Calculations on Ba2TiSnO6 [Fm-3m] (at 2 GPa) with DFT (PBEsol) yield a volume of 13.1 Å³ per atom. Calculations on SiGeO4 [Cmmm] with DFT (PBE) yield a volume of 9.0 Å³ per atom.